Calculated properties

ordered GeSe0.25S0.75 (P-1, No. 2), point defect Ti_Ge, ordered compound, not a random alloy, Wyckoff site 2i, 3 × S at d_avg = 2.44 Å by DD-RSH-CAM (remark: this charge state isn't settled) → nearest-neighbour Ti–S distance, charge state +1 2.41 angstrom, Ti off-site displacement, q = +1 0.61 angstrom, nearest-neighbour Ti–S distance, charge state 0 2.53 angstrom, Ti off-site displacement, q = 0 0.60 angstrom, nearest-neighbour Ti–S distance, charge state -2 2.50 angstrom, Ti off-site displacement, q = -2 0.72 angstrom